{"compound": "TiMoN2", "space_group": "P3m1", "system": "+2.4% biaxial strain in the (0001) plane", "method": "DFT (LDA)", "density of states within about 0.4 eV of the Fermi energy [states/eV per atom]": 0.479}
{"compound": "ordered WS1.5Se0.5", "system": "freestanding sheet, uniaxially strained by +1% along a shortest lattice vector", "method": "DFT (r2SCAN)", "remark": "doubtful", "CBM depth below vacuum [eV]": 3.73}
{"compound": "monoclinic GaCuSSe", "space_group": "Cc, monoclinic", "system": "(001) in-plane biaxial strain of +1.5%, no out-of-plane cell relaxation", "method": "DFT (PBE)", "mean nearest-neighbor separation [Å]": 2.366, "minimum first-shell coordination distance d_min of S [Å]": 2.316, "maximum distance from S to its first-shell neighbors [Å]": 2.368}
{"compound": "orthorhombic ordered Ta0.5Nb0.5P", "space_group": "Pmm2, orthorhombic", "method": "optB86b-vdW", "remark": "doubtful: it includes the strain energy of another functional's geometry", "ΔH_f [eV atom⁻¹]": -1.00}
{"compound": "face-centered cubic molybdenum", "method": "LAK", "remark": "doubtful: the cell is unstable against strain in DFT", "elastic modulus C11 [GPa]": 29.65, "elastic modulus C12 [GPa]": 325.7, "elastic modulus C44 [GPa]": -102.2}
{"compound": "orthorhombic hafnium tungsten oxide HfWO5", "space_group": "Pmn21, orthorhombic", "method": "RPBE", "calculated band gap [eV]": 0.95}
{"compound": "trigonal Ca6P3Br2Cl", "space_group": "P31m, trigonal", "method": "PBE+D3(BJ)", "volume per atom [Å³ per atom]": 28.7}
{"compound": "tetragonal rhenium molybdenum oxide Re2MoO9", "space_group": "I4/mmm, tetragonal", "system": "I4/mmm-ordered, unlike-pair fraction 56%", "method": "PET-OMat-S (machine-learned potential)", "volume per atom [Å³ per atom]": 13.7}
{"compound": "rhombohedral Co4Mn2GeSb", "space_group": "R-3m, rhombohedral", "system": "biaxial ε_∥ = -2%, (0001) plane", "method": "DFT (PBE)", "net magnetic moment μ [μ_B/atom]": 1.36}
{"compound": "rhombohedral NbBSi2", "space_group": "R3m, rhombohedral", "method": "PET-OMat-S (machine-learned potential)", "remark": "doubtful: it relaxed to a cell whose proportions differ from the given one's by over 8%", "arithmetic mean of the Voigt and Reuss shear moduli [GPa]": 51.13, "Young's modulus E in the Hill approximation [GPa]": 136.8, "elastic modulus C11 [GPa]": 204.2, "elastic modulus C12 [GPa]": 96.72, "elastic modulus C13 [GPa]": 116.5, "elastic modulus C33 [GPa]": 192.0}
{"compound": "monoclinic zirconium tin sulfide ZrSn3S8", "space_group": "C2/m, monoclinic", "system": "uniaxial [010] strain of +1%", "method": "optB88-vdW", "remark": "doubtful: the k-points may have missed a band edge, or a crossing of bands", "calculated band gap [eV]": 0.00}
{"compound": "HfTaSiO6", "space_group": "Imm2", "method": "SevenNet-0 (machine-learned potential)", "volume per atom [Å³ per atom]": 9.9}
{"compound": "tetragonal tantalum arsenide", "space_group": "I41md, tetragonal", "method": "MACE-MPA-0 (machine-learned potential)", "ΔH_f [eV atom⁻¹]": -0.49}
{"compound": "trigonal Al2Cr2MoNbC2", "space_group": "P3m1, trigonal", "method": "DFT (PBE)", "remark": "doubtful: it includes the strain energy of another functional's geometry", "ΔH_f [eV atom⁻¹]": -0.25}
{"compound": "trigonal Ga4TeSe2S", "space_group": "P3m1, trigonal", "method": "PBE+D3(BJ)", "calculated min. direct gap [eV]": 0.336}
{"compound": "monoclinic PdSeS", "space_group": "P21/c, monoclinic", "system": "biaxial ε_∥ = -2.4%, (010) plane", "method": "B3LYP", "calculated band gap [eV]": 1.78, "observed": "unstrained PdSeS (PdS2 type): band gap 0.65 eV"}
{"compound": "monoclinic molybdenum ditelluride", "space_group": "P21/m, monoclinic", "method": "DFT (LDA)", "density of states within about 0.4 eV of the Fermi energy [states/eV per atom]": 0.361}
{"compound": "trigonal ZrTaSe3Te", "space_group": "P3m1, trigonal", "system": "using the TaMoSe3Te cell parameters", "method": "rev-vdW-DF2", "mean nearest-neighbor separation [Å]": 2.650, "⟨d⟩ from the Zr site to its 6 NNs [Å]": 2.653}
{"compound": "Sb3GaSe4Te2", "system": "sheet, +6% biaxial strain in its plane", "method": "PET-OMAD-S+D3(BJ) (machine-learned potential)", "elastic strain energy [meV per atom]": 23.10, "mean normal membrane stress (tension positive) [N/m]": 2.375}
{"compound": "tetragonal ZrHfGe2O8", "space_group": "I-4, tetragonal", "system": "biaxial ε_∥ = -0.8%, (001) plane", "method": "MACE-MPA-0+D3(BJ) (machine-learned potential)", "elastic strain energy [meV per atom]": 1.821, "mean in-plane stress σ_∥ (positive = tensile) [GPa]": -3.481}
{"compound": "monoclinic indium gallium aluminum phosphide InGa2AlP4", "space_group": "Cm, monoclinic", "system": "at p = 1.5 GPa", "method": "DFT (PBEsol)", "calculated min. direct gap [eV]": 1.304}
{"compound": "tetragonal ordered Zr0.2Ti0.8N", "space_group": "I4/m, tetragonal", "system": "biaxial ε_∥ = +2%, (001) plane", "method": "GFN1-xTB (tight binding)", "volume per atom [Å³ per atom]": 9.6}
{"compound": "hexagonal Mn2Sc2N3Cl3", "space_group": "P-6m2, hexagonal", "method": "DFT (PBE)", "ΔH_f [eV atom⁻¹]": -0.83}
{"compound": "V2S3Se", "space_group": "P-6m2", "method": "SevenNet-0 (machine-learned potential)", "remark": "doubtful: it includes the strain energy of another functional's geometry", "ΔH_f [eV atom⁻¹]": -0.79}